Simulation summary

r2SCAN+rVV10 gives C2H4 on clean Rh(111) (coverage 1.01 per nm², intact) a shortest C-Rh bond length between adsorbate and surface of 2.14 Å, a largest adsorption-induced change in C-C bond length of 0.087 Å and a largest change in d(C–H) from the free to the adsorbed molecule of 0.004 Å.